{"formula": "AgSbBr6", "sg": "P42/m", "xc": "r2SCAN+rVV10", "shortest Sb–Br bond length [Å]": 2.56, "shortest Ag–Br bond length [Å]": 2.75}
{"formula": "Ag1 Au2 Ba8 Ni1", "sg": "P2/m", "xc": "DFT-r2SCAN", "shortest Ba–Ni bond length [Å]": 3.11, "shortest Ba–Au bond length [Å]": 3.27, "shortest Ba–Ag bond length [Å]": 3.35}
{"formula": "Al3 Ru1 Si2 Y3", "sg": "P-62m", "xc": "DFT-r2SCAN", "shortest Ru–Al bond length [Å]": 2.65, "shortest Al–Si bond length [Å]": 2.73, "shortest Y–Ru bond length [Å]": 2.90}
{"formula": "WNi2Si3", "sg": "Pmc21", "xc": "DFT-r2SCAN", "shortest Ni–Si bond length [Å]": 2.24, "shortest W–Si bond length [Å]": 2.50}
{"formula": "Au2 Sn2 Y1", "sg": "P21/m", "xc": "DFT-r2SCAN", "shortest Au–Sn bond length [Å]": 2.73, "shortest Y–Au bond length [Å]": 2.94}
{"formula": "Ca5 Ga6", "sg": "Cmmm", "xc": "DFT-r2SCAN", "Ga–Ga nearest-neighbor distance [Å]": 2.46, "shortest Ca–Ga bond length [Å]": 3.12}
{"formula": "Hf3 Ir1 N1", "sg": "Cmcm", "xc": "DFT-r2SCAN", "shortest Hf–N bond length [Å]": 2.27, "shortest Hf–Ir bond length [Å]": 2.74}
{"formula": "Cl6 Co1 Cs1 Ni1", "sg": "P312", "xc": "r2SCAN+U+rVV10", "shortest Co–Cl bond length [Å]": 2.28, "shortest Ni–Cl bond length [Å]": 2.39, "shortest Cs–Cl bond length [Å]": 3.40}
{"formula": "F3 Ni1 O1", "sg": "P-1", "xc": "r2SCAN+U+rVV10", "O–O nearest-neighbor distance [Å]": 1.15, "shortest Ni–F bond length [Å]": 1.73}
{"formula": "C10H18O6Zn", "sg": "P21/c", "xc": "r2SCAN+rVV10", "shortest H–O bond length [Å]": 0.98, "shortest H–C bond length [Å]": 1.08, "shortest C–O bond length [Å]": 1.27, "shortest Zn–O bond length [Å]": 2.03}
{"formula": "Al2 Ir1 V1", "sg": "Fm-3m", "xc": "DFT-r2SCAN", "shortest Ir–Al bond length [Å]": 2.63, "shortest V–Al bond length [Å]": 2.63}
{"formula": "ordered Ta0.375Nb0.625", "sg": "P4/mmm", "xc": "DFT-r2SCAN", "Nb–Nb nearest-neighbor distance [Å]": 2.85, "shortest Ta–Nb bond length [Å]": 2.86}
{"formula": "Br2 F16 Sb3", "sg": "C2/c", "xc": "r2SCAN+rVV10", "shortest Sb–F bond length [Å]": 1.86, "Br–Br nearest-neighbor distance [Å]": 2.21}
{"formula": "KTlBa2F8", "sg": "P2/m", "xc": "DFT-r2SCAN", "shortest Tl–F bond length [Å]": 2.22, "shortest Ba–F bond length [Å]": 2.55, "shortest K–F bond length [Å]": 2.63}
{"formula": "Am1 F8 Y2", "sg": "C2/m", "xc": "DFT-r2SCAN", "shortest Y–F bond length [Å]": 2.23, "shortest Am–F bond length [Å]": 2.59}
{"formula": "Co1 O12 Pu3 Rb2", "sg": "P-1", "xc": "r2SCAN+U", "shortest Co–O bond length [Å]": 1.83, "shortest Pu–O bond length [Å]": 1.83, "shortest Rb–O bond length [Å]": 2.92}
{"formula": "Ba1 Ga2 In1 Sn1", "sg": "Imm2", "xc": "DFT-r2SCAN", "shortest Ga–Sn bond length [Å]": 2.73, "Ga–Ga nearest-neighbor distance [Å]": 2.75, "shortest In–Ga bond length [Å]": 2.75, "shortest Ba–In bond length [Å]": 3.63}
{"formula": "Ag1 Ca2 Ir1", "sg": "P4/mmm", "xc": "DFT-r2SCAN", "shortest Ca–Ir bond length [Å]": 2.94, "shortest Ca–Ag bond length [Å]": 3.21}
{"formula": "Ag1 Br3", "sg": "R-3m", "xc": "r2SCAN+rVV10", "Br–Br nearest-neighbor distance [Å]": 2.57, "shortest Ag–Br bond length [Å]": 2.82}
{"formula": "Ac1 Ge1 H1 Zn1", "sg": "P3m1", "xc": "DFT-r2SCAN", "shortest Zn–H bond length [Å]": 1.84, "shortest Zn–Ge bond length [Å]": 2.52, "shortest Ac–H bond length [Å]": 2.53}
{"formula": "F7 Hg1 Na3", "sg": "Cm", "xc": "DFT-r2SCAN", "shortest Hg–F bond length [Å]": 2.11, "shortest Na–F bond length [Å]": 2.17}
{"formula": "Co1 F9 Pd2", "sg": "C2", "xc": "r2SCAN+U", "shortest Pd–F bond length [Å]": 1.92, "shortest Co–F bond length [Å]": 1.97}
{"formula": "C12 Cr8 La20 Te7", "sg": "Fm-3m", "xc": "DFT-r2SCAN", "shortest Cr–C bond length [Å]": 1.96, "shortest La–C bond length [Å]": 2.52, "shortest La–Te bond length [Å]": 3.39}
{"formula": "La1 Sn1 Y2", "sg": "Cmcm", "xc": "DFT-r2SCAN", "shortest Y–Sn bond length [Å]": 3.22, "shortest La–Sn bond length [Å]": 3.36}
{"formula": "KAc5Se8", "sg": "I-4", "xc": "r2SCAN+rVV10", "shortest Ac–Se bond length [Å]": 3.12, "shortest K–Se bond length [Å]": 3.23}
{"formula": "F6 Rb3 Ti1", "sg": "P-1", "xc": "r2SCAN+U", "shortest Ti–F bond length [Å]": 1.95, "shortest Rb–F bond length [Å]": 2.69}
{"formula": "Mg2 N6 Ta2 Ti1", "sg": "C2/m", "xc": "DFT-r2SCAN", "shortest Ti–N bond length [Å]": 2.01, "shortest Ta–N bond length [Å]": 2.06, "shortest Mg–N bond length [Å]": 2.20}
{"formula": "Nb1 Ni4 P2", "sg": "P42/mnm", "xc": "DFT-r2SCAN", "shortest Ni–P bond length [Å]": 2.19, "shortest Nb–P bond length [Å]": 2.68}
{"formula": "Hf3 O1", "sg": "R-3c", "xc": "DFT-r2SCAN", "shortest Hf–O bond length [Å]": 2.24}
{"formula": "Ag2 Al7 Ca2 Y1", "sg": "R-3m", "xc": "DFT-r2SCAN", "shortest Ag–Al bond length [Å]": 2.67, "Al–Al nearest-neighbor distance [Å]": 2.74, "shortest Y–Ag bond length [Å]": 3.21, "shortest Ca–Al bond length [Å]": 3.22}
{"formula": "Ca1 S4 Tl1 V1", "sg": "P21/m", "xc": "r2SCAN+rVV10", "shortest V–S bond length [Å]": 2.13, "shortest Ca–S bond length [Å]": 2.85, "shortest Tl–S bond length [Å]": 3.19}
{"formula": "SrLa5Sb6", "sg": "C2/m", "xc": "r2SCAN+rVV10", "shortest La–Sb bond length [Å]": 3.22, "shortest Sr–Sb bond length [Å]": 3.33}